Computed values

Crystal  Symmetry  System  expt.  Functional  Remark  Magnetization M [Bohr magnetons per atom]
NiSiO3  C2/c  (001) surface, 4.9 Å film  -  GGA-PBEsol  -  0.40
Y2Mo2Ge2C  -  (100) film, about 9 Å thick (on the ordered crystal's own axes), with Cr for the outermost Mo  -  HSE  -  0.66
CuAlF6  #148  -  -  r²SCAN  -  0.25
gamma′-TiCo3(311) slab  -  film 5.3 angstroms in thickness  -  GGA-PBEsol  -  0.77
ZrTiSn  -  (001) slab, ≈8-Å-thick layer, indices in the ordered crystal's lattice basis  -  DFT-LDA  -  0.00
NiI3  #148  nanosheet, 2L  -  r²SCAN+D3(BJ)  -  0.25
Cs2NaFeH6  #164  -  -  HSE  -  0.10
MnFeCoNi  #119  -  MnFeCoNi (fcc, Fm-3m): saturation moment per atom 0.19 μB (as-cast, not at 0 K)  r²SCAN  -  2.07
Cr2Fe5(101) slab  #139  film 8.4 angstroms in thickness  -  GGA-PBEsol  doubtful  1.54
Fe6Co2N  -  (101) slab, roughly 8 angstroms thick, using the ordered phase's crystallographic axes, outermost cobalt atoms replaced by copper  -  r²SCAN  -  2.09
Co2Cu2Al  #139  -  -  DFT-LDA  -  0.23
orthorhombic barium vanadium trisulfide(110) slab  -  film 11.5 angstroms in thickness  -  r²SCAN  doubtful: this method may have relaxed the cell to another structure than the given one  0.20
Ti3CrN4  #166  -  -  r²SCAN  -  0.27
Fe3As  #194  -  -  BEEF-vdW  -  1.88
K2NiCl4(001) slab  #139  film 15.0 angstroms in thickness  -  HSE  -  0.29
FeCo3Pd3(100) slab  #44  film 6.6 angstroms in thickness  -  DFT-LDA  -  1.34